{"compound": "N adlayer on the Ni(111) surface", "system": "0.85 nm² cell", "method": "RPBE//rev-vdW-DF2", "remark": "not checked against measurements; lies above a mixture of thinner and denser layers in rev-vdW-DF2", "E_f per adsorbate at 11.8 nm⁻² (average, referenced to N2(g)) [eV]": 0.75, "E_f per adsorbate at 17.7 nm⁻² (average, referenced to N2(g)) [eV]": 1.73}
{"compound": "adsorbed SiH3 on the Si-terminated (112) surface of tetragonal MoSi2", "system": "1.24 nm² cell", "method": "optB88-vdW//rev-vdW-DF2", "remark": "not checked against measurements", "adlayer formation energy per adsorbate at 0.8/nm², with gaseous SiH4 and H2 as reference states [eV]": -0.80, "adlayer formation energy per adsorbate at 2.4/nm², with gaseous SiH4 and H2 as reference states [eV]": -0.77, "adlayer formation energy per adsorbate at 3.2/nm², with gaseous SiH4 and H2 as reference states [eV]": -0.75, "adlayer formation energy per adsorbate at 4.8/nm², with gaseous SiH4 and H2 as reference states [eV]": -0.69, "adlayer formation energy per adsorbate at 5.6/nm², with gaseous SiH4 and H2 as reference states [eV]": -0.58, "adlayer formation energy per adsorbate at 6.5/nm², with gaseous SiH4 and H2 as reference states [eV]": -0.49}
{"compound": "H/t-WSi2(112) adlayer system with atomic H on the Si termination", "system": "1.24 nm² cell", "method": "rev-vdW-DF2", "remark": "not checked against measurements", "E_f per adsorbate at 0.8 nm⁻² (average, referenced to H2(g)) [eV]": -0.57, "E_f per adsorbate at 2.4 nm⁻² (average, referenced to H2(g)) [eV]": -0.54, "E_f per adsorbate at 4.8 nm⁻² (average, referenced to H2(g)) [eV]": -0.46, "E_f per adsorbate at 7.2 nm⁻² (average, referenced to H2(g)) [eV]": -0.42, "E_f per adsorbate at 9.6 nm⁻² (average, referenced to H2(g)) [eV]": -0.41, "E_f per adsorbate at 12.1 nm⁻² (average, referenced to H2(g)) [eV]": -0.28}
{"compound": "an adlayer of atomic C on Ni/Si-terminated NiSi(111)", "system": "1.16 nm² cell", "method": "rev-vdW-DF2", "remark": "not checked against measurements; the surface itself rearranges", "adlayer formation energy per adsorbate at 6.9/nm², with gaseous CH4 and H2 as reference states [eV]": 2.05, "adlayer formation energy per adsorbate at 8.6/nm², with gaseous CH4 and H2 as reference states [eV]": 2.09, "adlayer formation energy per adsorbate at 9.5/nm², with gaseous CH4 and H2 as reference states [eV]": 2.17, "adlayer formation energy per adsorbate at 10.4/nm², with gaseous CH4 and H2 as reference states [eV]": 2.23}
{"compound": "adlayer of SiH3 on Si-terminated PtSi(011) (axes b < a < c)", "system": "1.58 nm² cell", "method": "RPBE//rev-vdW-DF2", "remark": "not checked against measurements", "adlayer formation energy per adsorbate at 0.6/nm², with gaseous SiH4 and H2 as reference states [eV]": -0.59, "adlayer formation energy per adsorbate at 2.5/nm², with gaseous SiH4 and H2 as reference states [eV]": -0.59, "adlayer formation energy per adsorbate at 3.8/nm², with gaseous SiH4 and H2 as reference states [eV]": -0.53, "adlayer formation energy per adsorbate at 5.1/nm², with gaseous SiH4 and H2 as reference states [eV]": -0.47, "adlayer formation energy per adsorbate at 5.7/nm², with gaseous SiH4 and H2 as reference states [eV]": -0.33, "adlayer formation energy per adsorbate at 6.3/nm², with gaseous SiH4 and H2 as reference states [eV]": -0.20}
{"compound": "adlayer of CH3C on Si-terminated IrSi(011) (axes b < a < c)", "system": "1.57 nm² cell", "method": "rev-vdW-DF2", "remark": "not checked against measurements", "adlayer formation energy per adsorbate at 0.6/nm², with gaseous CH4 and H2 as reference states [eV]": 2.14, "adlayer formation energy per adsorbate at 2.5/nm², with gaseous CH4 and H2 as reference states [eV]": 2.13}
{"compound": "an adlayer of NH on Al/Ru-terminated RuAl(110)", "system": "1.01 nm² cell", "method": "rev-vdW-DF2", "remark": "not checked against measurements; the surface itself rearranges", "adlayer formation energy per adsorbate at 13.8/nm², with gaseous NH3 and H2 as reference states [eV]": 0.07, "adlayer formation energy per adsorbate at 15.8/nm², with gaseous NH3 and H2 as reference states [eV]": 0.36}
{"compound": "NH adsorbed on N/Ti-terminated TiN(100)", "system": "1.07 nm² cell", "method": "r²SCAN+rVV10//rev-vdW-DF2", "remark": "not checked against measurements; lies above a mixture of thinner and denser layers in rev-vdW-DF2", "adlayer formation energy per adsorbate at 5.6/nm², with gaseous NH3 and H2 as reference states [eV]": 0.77}